- otherwise H-terminated Si(110), reaction Ga(C2H5)3(g) → Ga(C2H5)2* + C2H5* (dissociative adsorption) at two bonded surface atoms (bare Si and bare Si), 1.25 nm² surface cell: HSE06-D3(BJ)//r2SCAN+rVV10 (remark: not checked against measurements) adsorption energy before reaction (negative if bound) -1.11 eV, reaction energy with the separated reactants as the zero of energy, to the product -3.27 eV
- bare α-quartz SiO2(0001), closed by siloxane bridges, reaction BCl3 → BCl2* + Cl* (dissociative adsorption), 1.44 nm² cell: HSE06-D3(BJ)//r2SCAN+rVV10 with a CCSD(T) cluster correction (remark: not checked against measurements) reactant adsorption energy (negative if bound) -0.40 eV